First-principles data

Calculations on the (011) surface plane of Co2As (space group Amm2, orthorhombic) (top layer Co, then As and, on the other side, top layer Co, then As, Co and Co) with r2SCAN yield a surface energy γ̄ (mean of top and bottom surfaces) of 1.52 J m⁻² and a mean direction-averaged surface stress (tensile positive) of 1.5 N/m.
With r2SCAN, we obtain for a substitutionally disordered alloy of Sr0.5Ca1.5CuO3 (space group Immm, orthorhombic) a formation energy per atom of -2.38 eV per atom.
With r2SCAN, we obtain for a neutral Mg vacancy in MgHf2O5 (space group Cmcm) (Mg-rich) a change in net magnetic moment of 0.0 μB.
With r²SCAN+U, we obtain for a substitutionally disordered alloy of Cr0.25Ru0.75O2 (space group P4_2/mnm, tetragonal) an average sphere-integrated spin moment magnitude per Ru atom of 0.94 μB, an average sphere-integrated spin moment magnitude per Cr atom of 2.23 μB and an average sphere-integrated spin moment magnitude per O atom of 0.08 μB.
Calculations on the (100) surface plane of xenotime YPO4 (space group I4_1/amd, tetragonal) (top layer O, then YPO2, from the bulk band edges) with HSE06 yield a VBM depth below vacuum of 8.78 eV.
With r²SCAN+rVV10 with HSE06 band edges, we obtain for C_O in PdSe2O5 (space group C2/c, monoclinic) (site 8f at 0.13 0.23 0.51, in equilibrium with the phases into which the crystal would decompose) (remark: further charges may be stable) a defect formation energy with EF halfway between the VBM and CBM of 4.30 eV.
With r²SCAN+rVV10, we obtain for a small hole polaron in Ba2GeTe2Se2 (space group P2_1/m, monoclinic) (remark: no self-trapped carrier was found) a self-trapping energy EST of 0.00 eV.
With r2SCAN, we obtain for the (001) surface of TaNbC (space group C2/m) (ending in C over Ta) a vacuum work function of 5.17 eV.